{"formula": "Y2Mo4O15", "sg": "P21/c, No. 14", "xc": "r2SCAN", "cohesive energy (Ec) [eV/atom]": 6.10}